Simulation summary

Ru(10-15) with adsorbed CH3C(CH2)OH by rev-vdW-DF2 → ΔZPE of adsorption 0.01 eV, Bader charge on the adsorbate (net) -0.16 e, Δφ on adsorption at 1.35 nm² per adsorbate -0.39 eV, highest harmonic vibrational frequency of the adsorbate 3464 cm⁻¹
Ru(EtCp)2 adsorbed on Al-terminated RuAl(100) by rev-vdW-DF2 → ΔZPE of adsorption 0 eV, Bader charge on the adsorbate (net) -0.13 e, Δφ on adsorption at 1.61 nm² per adsorbate -0.36 eV, highest harmonic vibrational frequency of the adsorbate 3148 cm⁻¹
CO adsorbed on Mo/N-terminated β-Mo2N(001) by rev-vdW-DF2 → ΔZPE of adsorption 0.04 eV, Bader charge on the adsorbate (net) -1.09 e, Δφ on adsorption at 1.08 nm² per adsorbate 0.35 eV, highest harmonic vibrational frequency of the adsorbate 1281 cm⁻¹
AlClI2 on Al/Ni-terminated NiAl(110) by rev-vdW-DF2 (remark: a pose with a barely broken bond is lower; some starts fell apart, so it may be short-lived) → ΔZPE of adsorption 0.01 eV, Bader charge on the adsorbate (net) -0.03 e, Δφ on adsorption at 0.94 nm² per adsorbate 0.15 eV, highest harmonic vibrational frequency of the adsorbate 416 cm⁻¹